Calculated properties

| Compound | System | Method | Remark | Result |
|---|---|---|---|---|
| Si(100)-(2×1), with one Cl on each dimer atom, then modified (Cl replaced by F: 1.7 per nm²) | recoil ejection of F from the surface, kick along the outward normal to the F atom, which has 1 F-Si bond to the surface and lies 0.44 Å below the highest atom, 1.18 nm² cell at 0 K | r2SCAN+rVV10 on r2SCAN geometries | the same calculation in r2SCAN missed its lab check on differences between elements' cohesive energies | unrelaxed binding energy of F (cost of removal as a neutral atom, all atoms fixed) 5.80 eV |
| rearranged form of α-cristobalite SiO2(101) with NH2 | recoil ejection of H from the surface, kick along the outward normal to the H atom, which has 1 H-N bond to the surface and is outermost, 1.63 nm² cell at 0 K | PBEsol on r2SCAN geometries | not checked against measurements | unrelaxed binding energy of H (cost of removal as a neutral atom, all atoms fixed) 5.43 eV |